Calculated properties

r2SCAN run on substitutional Si on Ir sites at the IrAl(110)/O-terminated α-quartz SiO2(0001) coincidence interface, most open Ir site, solute density 1/1.27 nm⁻², coincidence cell 10:6, twist 0°, ε(SiO2) = 1.4%, -0.6% (remark: not checked against measurements; an idealized interface, with no sites tried inside the SiO2; the partner has distorted; the host has moments that may be an artifact) finished: bulk-to-segregation-site energy difference for the solute, substitutional in bulk IrAl as reference (negative = exothermic segregation) = -6.11 eV
r2SCAN run on Ta substituting for Al at the Σ3 (112)[1-10] symmetric tilt grain boundary in CsCl-type IrAl, one solute atom per 0.88 nm² (remark: not checked against measurements) finished: segregation energy at the most stable site, relative to a substitutional site in bulk IrAl (negative = favorable segregation) = -0.94 eV